{"formula": "Ga-Zn-O in the amorphous phase (Ga:Zn at. ratio 1:2)", "case": "O atom (bonded to 4 Zn; 3.86 Å from the defect) at interstitial H (charge -1; as a hydroxyl; nearest metals Ga at 2.4 Å, Ga at 2.6 Å, Zn at 2.6 Å, Zn at 2.8 Å and Zn at 3.0 Å)", "xc": "DFT (r2SCAN)", "remark": "such values missed their lab check; a learned potential made the glass; metals trap two of the electrons, and in HSE06 such forms are almost never as stable as charge +1", "¹⁷O quadrupolar coupling constant C_Q [MHz]": 1.32, "ηQ": 0.88}
{"formula": "an O vacancy with added NH near the interface of amorphous HfO2 on amorphous In2O3", "case": "2.4 Å into the amorphous In2O3 from interface 1", "xc": "DFT (r2SCAN)", "remark": "one site in one model; a metastable level in HSE06; the glass itself may hold the carrier; the passivant doesn't stay bonded at the defect; the defect moves or rebonds away from this site; includes a wider rearrangement of the stack; the same calculation in HSE06 missed its lab check", "trap energy ET − EV for the +5/+4 transition, with respect to the a-In₂O₃ valence band [eV]": 0.73}
{"formula": "a regular O atom (as a self-trapping site) near the interface of amorphous HfO2 on amorphous SiO2", "case": "1.1 Å into the amorphous HfO2 from interface 1, at a site bonded to 2 Hf", "xc": "hybrid DFT (HSE06)", "remark": "one site in one model; a metastable level; the glass itself may hold the carrier; this method missed its lab check", "trap energy ET − EV for the +2/+1 transition, with respect to the a-HfO₂ valence band [eV]": 0.57, "depth of the (+2/+1) defect level below the conduction band edge of amorphous HfO₂ [eV]": 4.98, "trap energy ET − EV for the +2/+1 transition, with respect to the a-SiO₂ valence band [eV]": 1.39, "depth of the (+2/+1) defect level below the conduction band edge of amorphous SiO₂ [eV]": 6.08, "trap energy ET − EV for the +1/0 transition, with respect to the a-HfO₂ valence band [eV]": 0.13, "depth of the (+1/0) defect level below the conduction band edge of amorphous HfO₂ [eV]": 5.43}
{"formula": "Si–Si cleavage step in silicon wet etching by aqueous HF₂⁻ with NH₄⁺ (cluster model SiH₂F-SiH₃)", "case": "3 further explicit waters, etchant at 1 mol/L, its parts already together, associative path", "xc": "r2SCAN-D4/SMD//B3LYP-D4", "remark": "this method missed its lab check", "complexation free energy at 25 °C (reactant complex minus separated reactants) [kJ/mol]": 16.9, "Gibbs free energy of the first transition state (Si-F bond formation and 2 H transfers) relative to the separated reactants at 25 °C [kJ/mol]": 25.4, "relative Gibbs energy of intermediate 1 (adduct, 25 °C, separated reactants = 0) [kJ/mol]": 9.0, "Gibbs energy change from the separated reactants to transition state 2 (Si–Si bond scission) at 25 °C [kJ/mol]": 71.7, "relative Gibbs energy ΔG of INT2 (bond cleaved, incoming group bound to the central atom, 25 °C, separated reactants as zero) [kJ/mol]": 68.4, "G_rel of TS3 (forming Si···O bond, 3 H transfers, zero at separated reactants, 25 °C) [kJ/mol]": 61.2}
{"formula": "In dangling bond with two As and one O back bonds near the interface between Al₂O₃ and In-terminated InAs(001)", "case": "0.5 Å into the InAs from interface 2, the lower cation-terminated (001) face of InAs against Al2O3", "xc": "hybrid DFT (HSE06)", "remark": "one site in one model; this method missed its lab check", "isotropic HFCC (115In) of the atom with the largest spin population, charge state 0 [MHz]": 5903.7}
{"formula": "SiH₂I₂ adsorbate on F-modified α-cristobalite SiO₂(101) (F: 4.9 nm⁻²)", "case": "coverage 0.61 per nm², intact", "xc": "rev-vdW-DF2//r2SCAN+rVV10", "remark": "not checked against measurements", "adsorption energy E_ads (negative = exothermic) [eV]": -0.39}
{"formula": "reactant complex of the gas-phase abstraction Rh(MeCp)(chd) + CH3 → Rh(cyclo[CH2CHCHCHCHCH])(MeCp) + CH4", "case": "doublet; chd: 1,3-cyclohexadiene", "xc": "ωB97X-D3(BJ)", "length of the C–H bond that is cleaved in the reaction [Å]": 1.10, "C-H MBO (bond broken on reaction)": 0.93, "C–H distance (bond formed in the reaction) [Å]": 2.80, "Mayer bond index of the C-H bond that the reaction creates": 0.00}
{"formula": "gaseous MoO(NH2)3Cl", "xc": "ωB97X-D3(BJ)", "dipole moment μ [D]": 2.70}